DFT results

formula; system; method; remark; segregation energy from a substitutional site in bulk MoSi2 (negative if bound) [eV]
As substitution for Si at the (114)[11̄0] symmetric tilt GB in C11b-type MoSi₂; substituted for Si where the boundary is most open, one solute atom per 0.81 nm² of grain boundary; r2SCAN; not checked against measurements; -0.37